Calculated properties

With DFT-r2SCAN, we obtain for CaLaNi2As2 (P-3m1) a lowest optical phonon at the zone centre (negative if imaginary) of 86.50 cm⁻¹. With DFT-PBEsol, we obtain for Ag2HgGeS2Te2 (C2) (-4.5% uniaxial strain along [010], other dimensions held) a lowest optical phonon at the zone centre (negative if imaginary) of 22.68 cm⁻¹. With PET-OMat-S (machine-learned potential), we obtain for CrAlH6 (R-3) a lowest optical phonon at the zone centre (negative if imaginary) of 262.4 cm⁻¹. With DFT-PBEsol, we obtain for LaSe2 (C2/m) a lowest optical phonon at the zone centre (negative if imaginary) of 55.05 cm⁻¹. Calculations on In3Ga2N5 (R3m) with DFT-PBEsol yield a lowest optical phonon at the zone centre (negative if imaginary) of 54.29 cm⁻¹. With PET-OMAD-S (machine-learned potential), we obtain for MgTaIr2 (P4/mmm) a lowest optical phonon at the zone centre (negative if imaginary) of 94.27 cm⁻¹. With DFT-r2SCAN, we obtain for Cd2Sn2AsBiSb2 (C2) a lowest optical phonon at the zone centre (negative if imaginary) of 29.31 cm⁻¹. With PET-MAD-S 1.6 (machine-learned potential), we obtain for Pd5Sn (C2/m) a lowest optical phonon at the zone centre (negative if imaginary) of 66.54 cm⁻¹. Calculations on RhAsSe (Pca2_1) with DFT-r2SCAN yield a lowest optical phonon at the zone centre (negative if imaginary) of 128.3 cm⁻¹, a mean lattice thermal conductivity at 300 K of 23.30 W/(m K) and a mean lattice thermal conductivity at 300 K with a single isotope of each element of 25.03 W/(m K). Calculations on ZrSnPtSe6 (Cm) with rVV10 yield a lowest optical phonon at the zone centre (negative if imaginary) of 49.81 cm⁻¹. Calculations on MgZnAl (I4mm) with HSE12s yield a lowest optical phonon at the zone centre (negative if imaginary) of 125.3 cm⁻¹. Calculations on ordered In0.25Al0.75P0.5As0.5 (R3m) ((0001) in-plane biaxial strain of -1%) with DFT-r2SCAN yield a lowest optical phonon at the zone centre (negative if imaginary) of 53.91 cm⁻¹, a mean electronic relative permittivity of 8.250, a long-wavelength refractive index (mean over directions) of 2.872 and a birefringence (extraordinary less ordinary index) of 0.049. Calculations on Cu4SnPbS6 (Cm) with DFT-PBEsol yield a lowest optical phonon at the zone centre (negative if imaginary) of 47.64 cm⁻¹. Calculations on Zr3AuZn2 (P4/mmm) with DFT-r2SCAN yield a lowest optical phonon at the zone centre (negative if imaginary) of 61.57 cm⁻¹. With PET-MAD-S 1.6 (machine-learned potential), we obtain for Al2CF2 (P-3m1) a lowest optical phonon at the zone centre (negative if imaginary) of 145.2 cm⁻¹. Calculations on Pb2MgSnSe4 (P2/m) ([010] axis strained uniaxially by +2.25%) with DFT-r2SCAN yield a lowest optical phonon at the zone centre (negative if imaginary) of 21.75 cm⁻¹. Calculations on ordered Mg0.5Cd0.25Zn0.25O (P-4m2) ([001] axis strained uniaxially by +0.5%) with DFT-r2SCAN yield a lowest optical phonon at the zone centre (negative if imaginary) of 78.36 cm⁻¹, a mean electronic relative permittivity of 3.696 and a long-wavelength refractive index (mean over directions) of 1.922. Calculations on CuPO2 (I-42d) (using the CuBO2 cell parameters) with DFT-r2SCAN yield a lowest optical phonon at the zone centre (negative if imaginary) of -855.6 cm⁻¹. Calculations on GdGa3O6 (R3) (-1.2% uniaxial strain along [0001]) with PET-OMat-S (machine-learned potential) yield a lowest optical phonon at the zone centre (negative if imaginary) of 121.9 cm⁻¹. With PET-MAD-S 1.6 (machine-learned potential), we obtain for ordered In1.5Ga0.5NAs (P3m1) a lowest optical phonon at the zone centre (negative if imaginary) of 46.92 cm⁻¹. With DFT-r2SCAN, we obtain for AlBiO3 (C2/m) a lowest optical phonon at the zone centre (negative if imaginary) of 72.95 cm⁻¹. With DFT-r2SCAN, we obtain for GaB3As3Sb (P3m1) a lowest optical phonon at the zone centre (negative if imaginary) of 66.22 cm⁻¹. With PET-OMAD-S+D3(BJ) (machine-learned potential), we obtain for ZnGa2Se4 (P-42m) a lowest optical phonon at the zone centre (negative if imaginary) of 75.71 cm⁻¹. With PET-MAD-S 1.6 (machine-learned potential), we obtain for ordered LaYP0.5Sb0.5Bi (P2/m) ((100) in-plane biaxial strain of +1.2%) a lowest optical phonon at the zone centre (negative if imaginary) of 52.61 cm⁻¹. Calculations on N (P42/mnm) (at 3 GPa) with HSE06+D3 yield a lowest optical phonon at the zone centre (negative if imaginary) of 75.67 cm⁻¹. With DFT-r2SCAN, we obtain for Sr2C3 (Pnnm) a lowest optical phonon at the zone centre (negative if imaginary) of 33.99 cm⁻¹, a mean electronic relative permittivity of 5.664 and a long-wavelength refractive index (mean over directions) of 2.380. Calculations on Al7PAs5Sb (R3m) with DFT-r2SCAN yield a lowest optical phonon at the zone centre (negative if imaginary) of 39.54 cm⁻¹, a mean lattice thermal conductivity at 300 K of 41.81 W/(m K), a lattice thermal conductivity across the c axis at 300 K of 50.57 W/(m K), a lattice thermal conductivity along the c axis at 300 K of 24.29 W/(m K) and a mean lattice thermal conductivity at 300 K with a single isotope of each element of 42.08 W/(m K). Calculations on Sn2TiS2Se4 (P-3m1) ((0001) in-plane biaxial strain of +1.5%) with r²SCAN+D3(BJ) yield a lowest optical phonon at the zone centre (negative if imaginary) of -92.83 cm⁻¹. Calculations on Ba2AgMg (Amm2) with DFT-HSE06 yield a lowest optical phonon at the zone centre (negative if imaginary) of 53.46 cm⁻¹. Calculations on AuIrTe2 (R-3m) with PET-OMat-S (machine-learned potential) yield a lowest optical phonon at the zone centre (negative if imaginary) of 56.37 cm⁻¹. Calculations on In7PAs6 (R3m) with DFT-r2SCAN yield a lowest optical phonon at the zone centre (negative if imaginary) of 25.99 cm⁻¹. With DFT-r2SCAN, we obtain for Al2NP (P3m1) a lowest optical phonon at the zone centre (negative if imaginary) of 160.5 cm⁻¹.